According to r²SCAN ΔSCF, a vacancy–Ag defect pair (V_{Te}–Ag_{Cd}) in cubic cadmium(II) telluride (charge +1, atom: Te with 1 Ag at 2.71 Å and 3 Cd at 2.80 to 2.82 Å, 2.7 Å from the defect) (remark: such values missed their lab check, which had only other elements) has a Te 3d core-level shift relative to the perfect crystal of 0.04 eV, an initial-state term of ΔE_B(Te 3d) (defective minus perfect crystal) of 0.02 eV and a final-state relaxation contribution to the Te 3d BE shift from the perfect-lattice value of 0.02 eV.